DFT results

1. TiZnGa in P63/mmc: DFT (LDA) density of states N(E) averaged over approximately E$_{F}$ ± 0.2 eV 0.425 states/eV per atom
2. VCrPt$_{6}$ in P4/mmm, #123: DFT-HSE06 density of states N(E) averaged over approximately E$_{F}$ ± 0.2 eV 0.530 states/eV per atom, spin polarization P close to the Fermi level 43.25 %, shear modulus (VRH average) 91.13 GPa, E$_{VRH}$ 240.1 GPa, elastic stiffness coefficient c$_{11}$ 344.7 GPa, elastic stiffness coefficient c$_{12}$ 128.2 GPa
3. Co$_{6}$BPb$_{2}$ in P-62m, #189: vdW-DF-cx density of states N(E) averaged over approximately E$_{F}$ ± 0.2 eV 1.481 states/eV per atom, spin polarization P close to the Fermi level -73.12 %, largest single-site spin moment (m$_{max}$) 1.169 μB
4. Co$_{3}$Ni in P-6m2, #187, biaxially strained by +1% in the (0001) plane: r2SCAN-L density of states N(E) averaged over approximately E$_{F}$ ± 0.2 eV 0.902 states/eV per atom, Fermi velocity averaged over the Fermi surface 3.158 10⁵ m/s, spin polarization P close to the Fermi level -68.69 %, largest single-site spin moment (m$_{max}$) 1.732 μB, E$_{strain}$ 2.393 meV per atom, mean biaxial stress (tension positive) 4.362 GPa